{"formula": "Sc6Sb2PS3", "sg": "C2/m", "xc": "DFT-r2SCAN", "energy of formation [eV/atom]": -1.69}
{"formula": "CaTiIr", "sg": "P4/nmm", "xc": "DFT-HSE06", "calculated band gap [eV]": 0.00}
{"formula": "Mo2VRh", "sg": "P4/mmm", "case": "cell parameters taken from Ta2VRh", "xc": "DFT-r2SCAN", "resistivity times mean free path, ρλ (in the basal plane) [10⁻¹⁶ Ω m²]": 8.017, "resistivity times mean free path, ρλ (along c) [10⁻¹⁶ Ω m²]": 9.209}
{"formula": "Cd3Zn2Te5", "sg": "I-4m2", "xc": "r2SCAN+rVV10", "energy of formation [eV/atom]": -0.51}